Simulation summary

## amorphous TiO2 with 4.1 OH per nm², reaction OH* + AcOH → OAc* + H2O (AcOH = acetic acid), 1.46 nm² cell, gas at 10 Pa
transition-state theory on ωB97M-V//r2SCAN+rVV10 results
remark: r2SCAN+rVV10 missed its lab check on sticking probabilities; one patch of a glass that a learned potential made
log10 of the net rate per site in s⁻¹, ignoring competing reactions (150 °C): 4.5
log10 of the net rate per site in s⁻¹, ignoring competing reactions (250 °C): 4.5
log10 of the net rate per site in s⁻¹, ignoring competing reactions (350 °C): 4.4
log10 of the net rate per site in s⁻¹, ignoring competing reactions (450 °C): 4.4

## amorphous HfO2 with 6.7 OH per nm², reaction O-H* + HfCp(NMe2)3 → O-Hf(C5H5)(NMe2)2* + HNMe2 (HfCp(NMe2)3 = (cyclopentadienyl)tris(dimethylamido)hafnium) at a full inhibitor layer of butanoic acid (bound by nPrCOOH + OH* → C4H7O2* + H2O; 5.0 per nm²), less one molecule per cell,, 1.19 nm² cell, gas at 10 Pa
transition-state theory on r2SCAN+rVV10 results
remark: not checked against measurements; a surface atom is drawn up, over an unknown barrier; an unconfirmed saddle; one patch of a glass that a learned potential made; with estimated vibrations
log10 of the net rate per site in s⁻¹, ignoring competing reactions (150 °C): -15.9
log10 of the net rate per site in s⁻¹, ignoring competing reactions (250 °C): -13.8
log10 of the net rate per site in s⁻¹, ignoring competing reactions (350 °C): -12.3

## bare Cu(111), reaction Ru(EtCp)2 → C14H17Ru* + H* (by C-H scission; Ru(EtCp)2 = bis(ethylcyclopentadienyl)ruthenium) at a full inhibitor layer of butylamine (bound by BuNH2 → C4H10N* + ½ H2; 6.1 per nm²), less one molecule per cell,, 1.48 nm² cell, gas at 10 Pa
transition-state theory on r2SCAN+rVV10 results
remark: not checked against measurements; an unconfirmed saddle; assumes that the H is carried off; with estimated vibrations
log10 of the net rate per site in s⁻¹, ignoring competing reactions (150 °C): -16.6
log10 of the net rate per site in s⁻¹, ignoring competing reactions (250 °C): -13.5
log10 of the net rate per site in s⁻¹, ignoring competing reactions (350 °C): -11.4

## bare tungsten(110), reaction CoCp(CO)2 → C7H4CoO2* + H* (by C-H scission; CoCp(CO)2 = dicarbonyl(cyclopentadienyl)cobalt), 1.13 nm² supercell, gas pressure 10 Pa
transition-state theory on r2SCAN+rVV10 results
remark: this method missed its lab check on sticking probabilities; assumes that the H is carried off; the adsorbed molecule has a nearly broken bond; with estimated vibrations
log10 of the net rate per site in s⁻¹, ignoring competing reactions (150 °C): 1.2
log10 of the net rate per site in s⁻¹, ignoring competing reactions (250 °C): 3.5
log10 of the net rate per site in s⁻¹, ignoring competing reactions (350 °C): 4.2
log10 of the net rate per site in s⁻¹, ignoring competing reactions (450 °C): 4.2

## amorphous SiO<sub>2</sub> surface bearing 4.1 OH groups per nm², reaction O-[C5H13O2Si]* + HfCp(NMe2)3 → O-Hf(C5H5)(NMe2)2* + [C5H13O2Si]NMe2 (HfCp(NMe2)3 = (cyclopentadienyl)tris(dimethylamido)hafnium) at a full inhibitor layer of trimethoxy(propyl)silane (bound by Si(nPr)(OMe)3 + H* → SiC5H13O2* + CH4O; 2.8 per nm²), less one molecule per cell,, 1.45 nm² supercell, gas pressure 10 Pa
transition-state theory on rev-vdW-DF2//r2SCAN+rVV10 results
remark: not checked against measurements; an unconfirmed saddle; one patch of a glass that a learned potential made; the separated products may be too high; the slab has a lower form; with estimated vibrations
log10 of the net rate per site in s⁻¹, ignoring competing reactions (150 °C): -28.8
log10 of the net rate per site in s⁻¹, ignoring competing reactions (250 °C): -24.3
log10 of the net rate per site in s⁻¹, ignoring competing reactions (350 °C): -21.2

## bare C54-TiSi2(001), reaction [C4H7O]* + Hf(NMe2)4 → NMe2* + [C4H7O]Hf(NMe2)3* (Hf(NMe2)4 = tetrakis(dimethylamido)hafnium) at a full inhibitor layer of butanal (bound by butanal → C4H7O* + H*; 3.8 per nm²), 1.57 nm² cell, gas at 10 Pa
transition-state theory on r2SCAN+rVV10 results
remark: not checked against measurements; from a constrained structure, not a true saddle; other bonds change too; the product can fall back, so it assumes a further step that takes 1 s; the slab has a lower form; with estimated vibrations
log10 of the net rate per site in s⁻¹, ignoring competing reactions (150 °C): -18.0
log10 of the net rate per site in s⁻¹, ignoring competing reactions (250 °C): -18.1
log10 of the net rate per site in s⁻¹, ignoring competing reactions (350 °C): -18.2

## β-Si<sub>3</sub>N<sub>4</sub>(0001) with 6.0 Si-H/nm² and 6.0 NH/nm², reaction Si-H* + SiMe3(NMe2) → Si-SiMe3* + HNMe2 (SiMe3(NMe2) = (dimethylamino)trimethylsilane), 1.50 nm² supercell, gas pressure 10 Pa
transition-state theory on r2SCAN+rVV10 results
remark: this method missed its lab check on sticking probabilities; with estimated vibrations
log10 of the net rate per site in s⁻¹, ignoring competing reactions (150 °C): -28.5
log10 of the net rate per site in s⁻¹, ignoring competing reactions (250 °C): -24.0
log10 of the net rate per site in s⁻¹, ignoring competing reactions (350 °C): -20.9
log10 of the net rate per site in s⁻¹, ignoring competing reactions (450 °C): -18.6

## a-WO<sub>3</sub> with 4.1 OH/nm² (W native oxide model), reaction O-H* + MoCl5 → O-MoCl4* + HCl, 1.46 nm² supercell, gas pressure 10 Pa
transition-state theory on rev-vdW-DF2//r2SCAN+rVV10 results
remark: this method missed its lab check on sticking probabilities; a lower path may exist; one patch of a glass that a learned potential made
log10 of the net rate per site in s⁻¹, ignoring competing reactions (150 °C): -0.3
log10 of the net rate per site in s⁻¹, ignoring competing reactions (250 °C): -0.1
log10 of the net rate per site in s⁻¹, ignoring competing reactions (350 °C): -0.1
log10 of the net rate per site in s⁻¹, ignoring competing reactions (450 °C): -0.1